First-principles data

formula & system & method & remark & result \\
\hline
CuAu-I ordered InGaAs2 & pair made of a missing In atom and Si substituting for In, In and Ga in alternate (001) planes (the real alloy is mostly random), charge -2 & r²SCAN & - & Bader charge of one As atom 1.2 Å from the defect center -0.56 e; Bader charge of one As atom 3.0 Å from the defect center -0.50 e; Bader charge of one As atom 3.1 Å from the defect center -0.51 e; average Bader charge of 2 As atoms 3.2 Å from the defect center -0.76 e; average Bader charge of 2 Ga atoms 3.4 Å from the defect center 0.65 e; average Bader charge of 2 Ga atoms 3.5 Å from the defect center 0.63 e \\
B3 AlAs & pair made of a missing As atom and Si substituting for Al, charge 0, atom: As with 3 Al at 2.45 to 2.47 Å and 1 Si at 2.46 Å, 2.5 Å from the defect & r²SCAN & the vacancy's electrons may be shared out unevenly & ground-state Bader charge of As -1.73 e; defect-induced change in the Bader charge on arsenic 0.26 e \\
bare Si0.5Ge0.5(100) in the p(2×2) buckled-dimer reconstruction & As atom (in AsH2; bonded to 2 H, and to Si of the surface) of reacted AsH3 (split into AsH2 (on Si) and H (on Si)), coverage 0.82 per nm² & r²SCAN on r²SCAN+rVV10 geometries & one random arrangement of the alloy; other products may be lower & ground-state Bader charge of As 0.15 e; final-state Bader charge of As, including the core-hole charge 0.02 e; adsorbate Bader electron gain in the core-hole state (overstates charge transfer) 0.57 \\